(111) cubic B1 Bi2 Pd6 surface [Fm-3m], slab thickness = 9.6 Å by vdW-DF (remark: doubtful: it includes the strain energy of another functional's geometry) -> surface energy σ 0.68 J/m²
TiNi2Al5 [I4/mmm], (100) surface, 7.8 Å film by DFT-r2SCAN -> surface energy σ 1.92 J/m²
monoclinic Bi1 In1 S1 [C2/m] by optB88-vdW -> calculated lowest direct bandgap 0.628 eV
monoclinic LaTaO4, Sc_La defect, on 1 of 4 sublattice sites by DFT-PBEsol -> unit cell dimension a 7.621 angstrom, b-axis lattice constant 5.445 angstrom, cell parameter along the c axis 7.690 angstrom, doped-site bond distance d_avg, averaged over the 8 nearest neighbours 2.422 angstrom, change in average atomic volume -2.818 %
tetragonal Ag2 Cl3 Na1 [I4/mmm], Se_Cl defect (next to 5 Ag and 1 Na), on 1 of 15 sublattice sites by SCAN (remark: doubtful: it includes the strain energy of another functional's geometry) -> ΔE_sub 1.74 eV
NdAlSi2 [P-3m1] by DFT-r2SCAN -> ΔHf -0.54 eV per atom
orthorhombic Ba1 Bi2 Ca2 S1 Sr1 [Fmm2] by DFT-HSE06 -> cell volume per atom 35.3 Å³ per atom
BaGaAlTe4 [P4/nbm] by DFT-HSE06 -> calculated band-gap energy 1.76 eV
tetragonal Mn1 Nb8 [I4/mmm] by optB88-vdW -> mean density of states in a window of roughly ±0.2 eV centred on EF 1.166 states/eV per atom
antifluorite Mg2Ge [Fm-3m], Re substituting for Mg, 1 in 16 by DFT-HSE06 (remark: doubtful: a hybrid seldom loses a moment, so this one has probably kept a false state from its start) -> calculated highest occupied to lowest unoccupied eigenvalue gap 0.000 eV, net spin magnetisation per cell 0.000 μB, maximum spin magnetic moment on a single atom 0.000 μB
rhombohedral ordered Ge0.75Si0.25 [R3m], In_Ge defect (site 4 of 12), on 1 of 36 sublattice sites by PET-MAD-S 1.6 (machine-learned potential) -> ΔE_sub 0.56 eV
monoclinic Ge2 Si3 Sn2 [Cm], B_Si defect (site 4 of 6), on 1 of 18 sublattice sites by DFT-PBEsol (remark: doubtful: it relaxed to a cell whose proportions differ from the given one's by over 8%) -> ΔE_sub 1.14 eV